{"formula": "Ga-Zn-O in the amorphous phase (Ga:Zn at. ratio 2:1)", "case": "Ga atom (neighbours O at 1.84, 1.84, 1.84 and 1.92 Å; nearest metal Ga at 3.03 Å; 4.82 Å from the defect) at an O vacancy (charge +1; the missing O was bonded to 2 Ga and 1 Zn; nearest metals Ga at 1.7 Å, Ga at 1.8 Å, Zn at 2.1 Å, Zn at 3.1 Å and Ga at 3.3 Å)", "xc": "r2SCAN", "remark": "a learned potential made the glass; this form is never the stable one in HSE06", "net s spin on the atom (in its PAW sphere) [electrons]": 0.005, "net p spin on the atom (in its PAW sphere) [electrons]": 0.002, "net d spin on the atom (in its PAW sphere) [electrons]": 0.001}
{"formula": "(111) face of bare platinum", "case": "ordered monolayer of the alkyne C6H10 (R-C≡CH → RCC* + ½ H2, R = butyl), molecular coverage 5 nm⁻², 1 per periodic cell", "xc": "rev-vdW-DF2", "number of gauche bonds in the tails [per cell]": 0, "mean number of bonds to the surface [per molecule]": 5, "mean bond length from the molecule's C to the surface's Pt [Å]": 2.08}